Computed values

[HSE06] Cd5Mg3Se6Te2 (space group #160): computed minimum vertical band gap = 1.051 eV
[PBEsol] Ba2ZrPbO6 (space group #123): computed Eg = 0.56 eV
[PBEsol] Ti5P6 (space group #65): density of electronic states g(E) within roughly 0.4 eV on either side of the Fermi level = 0.568 states/eV per atom
[MACE-MPA-0 (machine-learned potential)] Ag2CuSbTe4 (space group #121) (remark: without LO-TO splitting): highest optical phonon frequency at Γ = 150 cm-1
[r2SCAN+D3(BJ)] InGaSeTe (space group #160): bulk modulus K = 26 GPa
[PBEsol] La4PtPS2 (space group P2/m): ΔEf = -1.73 eV per atom
[HSE06] Nb3PdO8 (space group #8) (remark: doubtful: it includes the strain energy of another functional's geometry): ΔEf = -2.25 eV per atom
[HSE06] RuCuF6 (space group #163), constrained to the RuAgF6 lattice: computed Eg = 0.50 eV
[HSE12s] V7Cr (space group #139): atomic volume = 12.7 Å³ per atom
[rev-vdW-DF2] SiTe (silicon monotelluride) (space group #36), uniaxial strain ε = -0.75% along [001]: atomic volume = 28.3 Å³ per atom
[r2SCANh] CaAg2O4 (space group #88): computed minimum vertical band gap = 2.208 eV
[SevenNet-l3i5 (machine-learned potential)] Y2Ag5Si2 (space group #123): VRH shear modulus G = 22.90 GPa, E_Hill = 62.91 GPa, C11 = 112.6 GPa, C12 = 83.19 GPa, C13 = 65.12 GPa, C33 = 100.2 GPa
[r2SCAN+D3(BJ)] HfW2Se8 (space group #164): directionally averaged hole effective mass (harmonic mean) = 0.559 m_0
[rVV10] C12H10Cl2CdN2O4 (space group #2) (remark: without LO-TO splitting): highest optical phonon frequency at Γ = 3124 cm-1
[r2SCAN] CoCu4Ti7 (space group #35): atomic volume = 14.8 Å³ per atom
[PBEsol] Nb4Mo3Ni2 (space group P-3m1): atomic volume = 15.3 Å³ per atom
[SevenNet-0 (machine-learned potential)] SrAg2S2 (space group #141), uniaxial strain ε = +0.75% along [100]: ΔE vs. the undeformed cell = 0.164 meV atom⁻¹, stress along the uniaxial loading direction (positive for tension) = 0.284 GPa
[r2SCAN] TiRu6Si5 (space group #65): first-shell Ru bond distance (max.) = 3.032 Å
[PBEsol] TaNi2Si2 (space group I4/mmm): ΔEf = -0.58 eV per atom
[LDA] BiAlH6 (space group #225): computed Eg = 0.00 eV
[PBEsol] MnAl (manganese aluminum) (space group #123), -2.25% strain along the [001] axis, no transverse cell relaxation: magnetization M = 1.12 μB per atom
[r2SCAN] MgCdZn4Se6 (space group #156): atomic volume = 24.3 Å³ per atom
[HSE06] Co2PtPd (space group #123), non-spin-polarized: computed Eg = 0.00 eV
[OFR2] Mo2Fe3Al (space group #123): computed Eg = 0.00 eV